Computed values

Compound  System  Method  Remark  Result
trimethylsilylated α-cristobalite SiO2(101) (2.4 OSiMe3/nm², 2.4 OH/nm²)  O atom (in a molecule with no bond to the surface; bonded to C; accepting 2 H bonds from O) of intact adsorbed acetylacetone (enol), θ = 0.61 nm⁻²  r²SCAN ΔSCF on r²SCAN+rVV10 geometries  not checked against measurements; one of several forms of this termination; at best metastable, as a reacted form is lower  shift in oxygen 1s binding energy from that of oxygen bonded to carbon in acetylacetone vapor -0.30 eV; initial-state part of the O 1s shift (relative to O bonded to C in gaseous Hacac) 0.68 eV; final-state (screening) part of the O 1s shift (relative to O bonded to C in gaseous Hacac) -0.98 eV
SiO2 on the polar faces of 4H-SiC (model 4)  O atom (bonded to 2 Si at 1.61 Å with an angle of 148°; 4.0 Å into the amorphous SiO2 from the interface at the C face (000-1) of 4H-SiC) in a stack  HSE06 ΔSCF  atoms' shifts narrowly missed their lab check; one small model of the interface  O 1s XPS peak shift towards higher binding energy from the average position inside the amorphous SiO2 0.16 eV
In-Ga-Zn oxide (amorphous, 1:3:6 metal atomic ratio)  O atom (neighbours Ga at 1.84 Å (which has 4 O), Zn at 1.94 Å (5 O), Zn at 2.31 Å (5 O), In at 2.34 Å (6 O)), pristine, quenched model 1  r²SCAN ΔSCF  not checked against measurements; a learned potential made the glass  ΔE_B(O 1s) with respect to the pristine-film O average -0.08 eV
hexagonal lanthanum(III) oxide  germanium at the lanthanum position, charge -1, atom: O with 3 La at 2.30 to 2.34 Å, 3.2 Å from the defect  HSE06 ΔSCF on r²SCAN geometries  such values missed their lab check  O 1s binding energy shift with respect to the corresponding site in the pristine bulk -0.60 eV; O 1s core-level binding energy shift relative to the average over O sites in the perfect crystal -0.47 eV
In-Ga-Zn oxide (amorphous, 1:1:2 metal atomic ratio)  O atom (neighbours Zn at 1.94 Å (which has 4 O), Zn at 2.02 Å (4 O), Zn at 2.05 Å (4 O), In at 2.14 Å (6 O)), pristine, quenched model 4  HSE06 ΔSCF on r²SCAN geometries  not checked against measurements; a learned potential made the glass  ΔE_B(O 1s) with respect to the pristine-film O average -0.35 eV
amorphous In-Ga-Zn oxide (In:Ga:Zn = 5:1:6)  hydroxyl's O at an O vacancy holding two H (charge +2)  r²SCAN ΔSCF  a learned potential made the glass; without the cell's charged background, about 0.2 eV higher per unit of positive charge; some sites include a lasting rearrangement of the glass  mean O 1s core-level binding-energy shift over 4 sites (relative to the O mean in the defect-free film) 1.38 eV; O 1s chemical shift with respect to the average O 1s binding energy in the defect-free film, lowest of 4 sites 0.91 eV; E_b(O 1s, highest of 4 sites) − E_b(O 1s, defect-free film mean) 1.71 eV
In-Ga-Zn oxide (amorphous, 1:1:4 metal atomic ratio)  O atom (neighbours Zn at 1.99 Å (which has 4 O), Zn at 2.01 Å (4 O), Zn at 2.11 Å (4 O), In at 2.18 Å (6 O)), pristine, quenched model 4  LAK ΔSCF on r²SCAN geometries  not checked against measurements; a learned potential made the glass  ΔE_B(O 1s) with respect to the pristine-film O average 0.02 eV
In-Ga-Zn oxide (amorphous, 1:3:2 metal atomic ratio)  O atom (of a hydroxyl; neighbours Zn at 1.98 Å (which has 5 O), In at 2.15 Å (6 O); H at 0.982 Å; 0.98 Å from the defect) at interstitial H (charge -1; as a hydroxyl; nearest metals Zn at 2.4 Å, In at 2.7 Å, In at 2.8 Å, Ga at 2.8 Å and Ga at 3.0 Å)  HSE06 ΔSCF on r²SCAN geometries  a learned potential made the glass; it may ionize in a larger cell; metals trap two of the electrons, and in HSE06 such forms are almost never as stable as charge +1; without the cell's charged background, about 0.2 eV higher per unit of positive charge  ΔE_B(O 1s) with respect to the pristine-film O average 0.59 eV
monoclinic HfO2(010) slab contacted on both sides by TiN(001)  added O atom (bonded to 2 Hf at 2.02 to 2.10 Å and 1 Ti at 2.07 Å; 2.1 Å into the monoclinic HfO2(010) from the electrode's outer plane) at interstitial O (2.1 Å into the monoclinic HfO2(010) from the electrode's outer plane) in a stack  r²SCAN ΔSCF  atoms' shifts narrowly missed their lab check; one small model of the interface; the stack has a lower, rebuilt form; includes a wider rearrangement of the stack; atoms move off their sites; the shift's zero is unsure by a few tenths of an eV  O 1s BE shift (zero at the mean line of defect-free monoclinic HfO2(010), 3–5.5 Å from the metal) -0.77 eV
amorphous InGaZnO4  O atom (of a hydroxyl; neighbours Zn at 2.07 Å (which has 5 O), Zn at 2.09 Å (5 O), In at 2.26 Å (7 O); H at 0.988 Å; 0.99 Å from the defect) at interstitial H (charge +1; as a hydroxyl; nearest metals Zn at 2.2 Å, Zn at 2.4 Å, Zn at 2.7 Å, In at 2.7 Å and In at 2.9 Å)  LAK ΔSCF on r²SCAN geometries  a learned potential made the glass; without the cell's charged background, about 0.2 eV higher per unit of positive charge  ΔE_B(O 1s) with respect to the pristine-film O average 0.85 eV
amorphous SiO2 with an amorphous Al2O3 overlayer  O atom (bonded to 1 Si at 1.60 Å and 1 Al at 1.71 Å with an angle of 119°; 3.6 Å from the defect's centre; 1.1 Å into the amorphous SiO2 from the interface) at interstitial H (charge -1; 1.5 Å into the amorphous Al2O3 from the interface) in a stack  PBEsol ΔSCF on HSE06 geometries  atoms' shifts narrowly missed their lab check; one small model of the interface; includes this model's interface dipole  core-level shift (CLS) of O 1s from its mean binding energy inside the pristine (defect-free) amorphous Al2O3 -0.64 eV; ΔE_init(O 1s) relative to the mean binding energy inside defect-free a-Al2O3 -1.02 eV; final-state relaxation component of the oxygen 1s photoemission shift from the average line inside the amorphous Al2O3 before the defect is introduced 0.38 eV
Si(001)–SiO2 interface model 2  O atom (bonded to 2 Si at 1.61 to 1.66 Å with an angle of 148°; 3.4 Å from the defect's centre; 1.3 Å into the amorphous SiO2 from the interface) at a Si dangling bond (backed by three Si, a model of the Pb1 centre) (charge -1; 0.9 Å into the Si from the interface) in a stack  r²SCAN ΔSCF on HSE06 geometries  atoms' shifts narrowly missed their lab check; one small model of the interface  core-level shift (CLS) of O 1s from its mean binding energy inside the pristine (defect-free) amorphous SiO2 -1.03 eV